Relaxed structures from a DFT study of the reaction AlH3(N(CH3)3)* → AlH2(N(CH3)3)* + H* on Al-terminated Al3Ti(110) precovered with 15.0 F per nm²

They can include metastable forms and reference structures, such as a clean host or a free molecule. Learned potentials proposed many of the starting structures, and made any amorphous part.

A slab (Al66F21Ti18), relaxed in rev-vdW-DF2 with the first 48 atoms held:
105
Lattice="10.842 0 0 -2.7105 12.9145 0 0 0 27.5" pbc="T T F"
Al 1.355 2.152 6
Al 4.066 2.152 6
Al 6.776 2.152 6
Al 9.487 2.152 6
Al -1.355 6.457 6
Al 1.355 6.457 6
Al 4.066 6.457 6
Al 6.776 6.457 6
Al -1.355 10.762 6
Al 1.355 10.762 6
Al 4.066 10.762 6
Al 6.776 10.762 6
Al 0 0 7.355
Ti 2.711 0 7.355
Al 5.421 0 7.355
Ti 8.132 0 7.355
Ti 0 4.305 7.355
Al 2.71 4.305 7.355
Ti 5.421 4.305 7.355
Al 8.132 4.305 7.355
Al 0 8.61 7.355
Ti 2.711 8.61 7.355
Al 5.421 8.61 7.355
Ti 8.131 8.61 7.355
Al 1.355 2.152 8.71
Al 4.066 2.152 8.71
Al 6.776 2.152 8.71
Al 9.487 2.152 8.71
Al -1.355 6.457 8.71
Al 1.355 6.457 8.71
Al 4.066 6.457 8.71
Al 6.776 6.457 8.71
Al -1.355 10.762 8.71
Al 1.355 10.762 8.71
Al 4.066 10.762 8.71
Al 6.776 10.762 8.71
Ti 0 0 10.066
Al 2.711 0 10.066
Ti 5.421 0 10.066
Al 8.132 0 10.066
Al 0 4.305 10.066
Ti 2.71 4.305 10.066
Al 5.421 4.305 10.066
Ti 8.132 4.305 10.066
Ti 0 8.61 10.066
Al 2.711 8.61 10.066
Ti 5.421 8.61 10.066
Al 8.131 8.61 10.066
Al 1.308 2.124 11.37
Al 4.043 2.156 11.449
Al 6.755 2.157 11.424
Al 9.431 2.171 11.366
Al -1.395 10.822 11.365
Al 6.766 10.821 11.417
Al 1.377 6.418 11.478
Al -1.329 6.475 11.468
Al 4.074 6.451 11.53
Al 1.351 10.773 11.515
Al 6.765 6.477 11.571
Al 4.034 10.775 11.556
Ti 2.67 0.038 12.744
Ti 8.063 0.031 12.677
Al 2.579 4.165 12.745
Ti 5.445 4.236 12.706
Al 8.172 4.452 12.719
Ti 2.737 8.604 12.736
Al 5.481 8.714 12.699
Ti 8.093 8.68 12.705
Al -0.082 8.83 12.698
Al -0.005 0.148 12.833
Al 5.378 0.055 12.81
Ti -0.071 4.277 12.777
Al 9.417 2.187 14.007
Al 1.235 2.27 14.11
Al -1.586 10.839 14.106
F 3.907 4.534 14.222
F 0.847 8.046 14.188
Al 3.852 6.471 14.274
F 6.291 3.372 14.385
Al 0.825 6.179 14.365
F 8.652 7.739 14.455
F 5.939 11.895 14.468
F 3.469 8.216 14.628
Al 6.995 7.039 14.694
Al 0.924 11.474 14.731
Al 4.083 11.502 14.745
Al 6.594 1.592 14.762
Al 6.619 9.98 14.875
Al 3.458 1.137 15.056
Al 9.521 4.925 15.274
F 2.384 6.146 15.321
F 5.338 6.406 15.278
F 2.486 10.748 15.284
F 8.211 2.032 15.446
F -0.263 10.316 15.42
F 7.848 5.707 15.576
F 8.016 10.836 15.603
F 4.993 1.83 15.691
F 4.981 10.224 15.7
F 2.202 2.215 15.783
F -0.254 6.319 15.84
F 6.778 8.43 15.892
F 3.998 12.893 15.881
F 0.865 12.634 16.204
F 9.595 3.936 16.621
